Simulation summary

| Formula | Symmetry | Theory | Result |
|---|---|---|---|
| Ho2ZnS2O14Te2 | P-1 | DFT-r2SCAN | number of 5p electrons per tellurium atom in filled states 1.9; mean energy of the filled tellurium 5p states measured from the valence band edge -3.88 eV; number of 3p electrons per sulfur atom in filled states 1.2; mean energy of the filled sulfur 3p states measured from the valence band edge -6.63 eV; number of 2p electrons per oxygen atom in filled states 4.9; mean energy of the filled oxygen 2p states measured from the valence band edge -2.88 eV |
| Eu3VO8H3 | P21/m | DFT-r2SCAN | number of 5d electrons per europium atom in filled states 1.0; occupied Eu 5d band centre relative to E_F -4.44 eV; number of 4f electrons per europium atom in filled states 6.4; occupied Eu 4f band centre relative to E_F -0.97 eV; number of 3d electrons per vanadium atom in filled states 2.9; occupied V 3d band centre relative to E_F -5.35 eV |
| YHf2Zn6 | P6/mmm | DFT-r2SCAN | number of 4d electrons per yttrium atom in filled states 2.8; occupied Y 4d band centre relative to E_F -2.15 eV; number of 5d electrons per hafnium atom in filled states 3.7; occupied Hf 5d band centre relative to E_F -1.86 eV; number of 3d electrons per zinc atom in filled states 9.9; occupied Zn 3d band centre relative to E_F -7.31 eV |
| double perovskite PtZnLa2O6 | - | DFT-r2SCAN | number of 5d electrons per lanthanum atom in filled states 1.1; mean energy of the filled lanthanum 5d states measured from the valence band edge -3.43 eV; number of 4f electrons per lanthanum atom in filled states 0.2; mean energy of the filled lanthanum 4f states measured from the valence band edge -2.40 eV; number of 3d electrons per zinc atom in filled states 9.9; mean energy of the filled zinc 3d states measured from the valence band edge -5.22 eV |
| In2MgCa | P4/mmm | DFT-r2SCAN | number of 5s electrons per indium atom in filled states 1.5; occupied In 5s band centre relative to E_F -5.20 eV; number of 5p electrons per indium atom in filled states 2.7; occupied In 5p band centre relative to E_F -2.10 eV |
| InSHSe | Cmc21 | r2SCAN+rVV10 | number of 5s electrons per indium atom in filled states 1.0; mean energy of the filled indium 5s states measured from the valence band edge -5.81 eV; number of 5p electrons per indium atom in filled states 1.6; number of 1s electrons per hydrogen atom in filled states 0.5; mean energy of the filled hydrogen 1s states measured from the valence band edge -5.50 eV; number of 4p electrons per selenium atom in filled states 4.6 |
| AlCu3Pt4 | I4/mmm | DFT-r2SCAN | number of 5d electrons per platinum atom in filled states 9.1; occupied Pt 5d band centre relative to E_F -3.33 eV; number of 3d electrons per copper atom in filled states 9.7; occupied Cu 3d band centre relative to E_F -2.44 eV; number of 3p electrons per aluminum atom in filled states 2.2; occupied Al 3p band centre relative to E_F -4.86 eV |
| Ce4O4S3 | Pbam | DFT-r2SCAN | number of 3p electrons per sulfur atom in filled states 4.6; occupied S 3p band centre relative to E_F -2.75 eV |
| In2ZrMg | I4/mmm | DFT-r2SCAN | number of 4d electrons per zirconium atom in filled states 3.4; occupied Zr 4d band centre relative to E_F -1.42 eV; number of 5s electrons per indium atom in filled states 1.2; occupied In 5s band centre relative to E_F -5.48 eV; number of 5p electrons per indium atom in filled states 2.3; occupied In 5p band centre relative to E_F -2.65 eV |
| IrOF2 | Pca21 | r2SCAN+rVV10 | number of 5d electrons per iridium atom in filled states 6.6; occupied Ir 5d band centre relative to E_F -3.43 eV; number of 2p electrons per oxygen atom in filled states 4.8; occupied O 2p band centre relative to E_F -5.88 eV; number of 2p electrons per fluorine atom in filled states 5.5; occupied F 2p band centre relative to E_F -4.54 eV |
| MgNiCoO4 | Imma | r2SCAN+U | number of 3d electrons per nickel atom in filled states 8.1; occupied Ni 3d band centre relative to E_F -3.79 eV; number of 3d electrons per cobalt atom in filled states 7.1; occupied Co 3d band centre relative to E_F -2.47 eV; number of 2p electrons per oxygen atom in filled states 5.1; occupied O 2p band centre relative to E_F -3.82 eV |
| AlY7S5 | Cmcm | DFT-r2SCAN | number of 4d electrons per yttrium atom in filled states 2.1; number of 3p electrons per aluminum atom in filled states 2.5; occupied Al 3p band centre relative to E_F -1.58 eV; number of 3p electrons per sulfur atom in filled states 4.6; occupied S 3p band centre relative to E_F -5.39 eV |
| PtY8Te4S3 | R-3m | r2SCAN+rVV10 | number of 4d electrons per yttrium atom in filled states 2.2; occupied Y 4d band centre relative to E_F -3.23 eV; number of 5d electrons per platinum atom in filled states 8.9; occupied Pt 5d band centre relative to E_F -3.86 eV; number of 5s electrons per tellurium atom in filled states 1.6; occupied Te 5s band centre relative to E_F -12.47 eV |
| Sn5InMg4 | P4/mmm | DFT-r2SCAN | number of 5s electrons per indium atom in filled states 1.5; occupied In 5s band centre relative to E_F -4.13 eV; number of 5p electrons per indium atom in filled states 1.5; occupied In 5p band centre relative to E_F -4.01 eV; number of 5s electrons per tin atom in filled states 1.7; occupied Sn 5s band centre relative to E_F -7.04 eV |
| AgAu6Sn2 | C2/m | DFT-r2SCAN | number of 5p electrons per tin atom in filled states 2.7; occupied Sn 5p band centre relative to E_F -3.81 eV |
| C7H6ClNO4S | P-1 | r2SCAN+rVV10 | number of 2p electrons per nitrogen atom in filled states 2.0; mean energy of the filled nitrogen 2p states measured from the valence band edge -7.40 eV; number of 3p electrons per sulfur atom in filled states 1.7; mean energy of the filled sulfur 3p states measured from the valence band edge -6.20 eV; number of 3p electrons per chlorine atom in filled states 5.0; mean energy of the filled chlorine 3p states measured from the valence band edge -2.45 eV |
| Ba6Si2I3Cl | C2/m | r2SCAN+rVV10 | number of 3p electrons per chlorine atom in filled states 5.8; occupied Cl 3p band centre relative to E_F -6.17 eV |
| CuSc5Te8 | F-43m | r2SCAN+rVV10 | number of 5p electrons per tellurium atom in filled states 4.7; mean energy of the filled tellurium 5p states measured from the valence band edge -2.34 eV |
| La2Pd4Zn3In | P-4m2 | DFT-r2SCAN | number of 3d electrons per zinc atom in filled states 10; occupied Zn 3d band centre relative to E_F -7.36 eV; number of 5s electrons per indium atom in filled states 1.3; occupied In 5s band centre relative to E_F -5.77 eV; number of 5p electrons per indium atom in filled states 2.3; occupied In 5p band centre relative to E_F -2.84 eV |
| VNi9Sn2 | P4/mmm | DFT-r2SCAN | number of 5p electrons per tin atom in filled states 3.0; occupied Sn 5p band centre relative to E_F -4.81 eV |
| Np3AlRb2O12 | C2/m | r2SCAN+U | number of 4p electrons per rubidium atom in filled states 6.0; mean energy of the filled rubidium 4p states measured from the valence band edge -9.35 eV; number of 3p electrons per aluminum atom in filled states 0.6; mean energy of the filled aluminum 3p states measured from the valence band edge -4.10 eV; number of 6d electrons per neptunium atom in filled states 1.7; mean energy of the filled neptunium 6d states measured from the valence band edge -3.30 eV |
| HfBiCa2O6 | R3 | DFT-r2SCAN | number of 6s electrons per bismuth atom in filled states 1.5; mean energy of the filled bismuth 6s states measured from the valence band edge -8.83 eV; number of 6p electrons per bismuth atom in filled states 1.3; mean energy of the filled bismuth 6p states measured from the valence band edge -4.82 eV; number of 5d electrons per hafnium atom in filled states 1.8; mean energy of the filled hafnium 5d states measured from the valence band edge -3.87 eV |
| SnOF2 | Pca21 | r2SCAN+rVV10 | number of 5s electrons per tin atom in filled states 0.6; mean energy of the filled tin 5s states measured from the valence band edge -6.30 eV; number of 5p electrons per tin atom in filled states 0.8; mean energy of the filled tin 5p states measured from the valence band edge -3.72 eV; number of 2p electrons per oxygen atom in filled states 5.0; mean energy of the filled oxygen 2p states measured from the valence band edge -2.04 eV |
| Sc5ZrRh4 | P4/mmm | DFT-r2SCAN | number of 3d electrons per scandium atom in filled states 1.8; occupied Sc 3d band centre relative to E_F -2.38 eV; number of 4d electrons per zirconium atom in filled states 3.3; occupied Zr 4d band centre relative to E_F -1.02 eV; number of 4d electrons per rhodium atom in filled states 8.4; occupied Rh 4d band centre relative to E_F -2.94 eV |
| Na3RuO4 | C2/m | DFT-r2SCAN | number of 4d electrons per ruthenium atom in filled states 5.6; mean energy of the filled ruthenium 4d states measured from the valence band edge -4.10 eV; number of 2p electrons per oxygen atom in filled states 5.0; mean energy of the filled oxygen 2p states measured from the valence band edge -2.85 eV |
| ZrMg2 | C2/m | DFT-r2SCAN | number of 4d electrons per zirconium atom in filled states 3.5; occupied Zr 4d band centre relative to E_F -1.15 eV |
| CdRb3F6 | P21/c | DFT-r2SCAN | number of 4p electrons per rubidium atom in filled states 6.0; occupied Rb 4p band centre relative to E_F -7.65 eV; number of 4d electrons per cadmium atom in filled states 9.7; occupied Cd 4d band centre relative to E_F -5.66 eV; number of 2p electrons per fluorine atom in filled states 5.7; occupied F 2p band centre relative to E_F -1.55 eV |
| K2HgSi4O10 | P-1 | DFT-r2SCAN | number of 2p electrons per oxygen atom in filled states 5.2; mean energy of the filled oxygen 2p states measured from the valence band edge -3.19 eV |
| ZnLa2 | I4/mmm | DFT-r2SCAN | number of 5d electrons per lanthanum atom in filled states 2.5; occupied La 5d band centre relative to E_F -1.19 eV; number of 4f electrons per lanthanum atom in filled states 0.1; occupied La 4f band centre relative to E_F -0.74 eV; number of 3d electrons per zinc atom in filled states 9.9; occupied Zn 3d band centre relative to E_F -7.15 eV |
| MoCoSeO6 | P21212 | r2SCAN+U+rVV10 | number of 2p electrons per oxygen atom in filled states 4.8; mean energy of the filled oxygen 2p states measured from the valence band edge -3.14 eV |
| KSb3O4Br2 | Amm2 | DFT-r2SCAN | number of 2p electrons per oxygen atom in filled states 5.0; mean energy of the filled oxygen 2p states measured from the valence band edge -3.68 eV; number of 4p electrons per bromine atom in filled states 5.6; mean energy of the filled bromine 4p states measured from the valence band edge -1.51 eV |
| AuYBaS3 | Cmcm | DFT-r2SCAN | number of 5p electrons per barium atom in filled states 6.0; mean energy of the filled barium 5p states measured from the valence band edge -12.76 eV; number of 4d electrons per yttrium atom in filled states 1.8; number of 5d electrons per gold atom in filled states 9.6; mean energy of the filled gold 5d states measured from the valence band edge -3.70 eV; number of 3p electrons per sulfur atom in filled states 5.0 |